Calculated properties

Within PET-MAD (a learned potential, unrelaxed), the In-for-Si substitution in layer 1 of a-Ti0.50Si0.50/Si interface sample 10 (site 1, NN: 1 Ti + 4 Si) is found to have a segregation energy from the bulk of -0.202 eV.